Computed values

Calculations on Mg2Pt3Sn2 intermetallic (R3m, rhombohedral) with r²SCAN yield an average volume per atom of 18 Å³ per atom.